DFT results

With rVV10, we obtain for Tl3SCl (space group C2/m) a bulk modulus of 23 GPa.

With GGA-PBEsol, we obtain for La2Pd2PAsO2 (space group P4mm) a bulk modulus of 97 GPa.

With rVV10, we obtain for WMo2S5Te (space group P3m1) a bulk modulus of 56 GPa.

Calculations on LaMg2Ag4 (space group I4/mmm) with GGA-PBEsol yield a bulk modulus of 74 GPa.

Calculations on CaRuPdIn (space group F-43m) with HSE yield a bulk modulus of 108 GPa.

With rVV10, we obtain for Zr2S3Se (space group P-3m1) a bulk modulus of 38 GPa.

Calculations on Mg3HgTe4 (space group P-43m) with GGA-PBEsol yield a bulk modulus of 37 GPa.

With SevenNet-0 (machine-learned potential), we obtain for SrPb3Ga4O10 (space group P1) a bulk modulus of 89 GPa.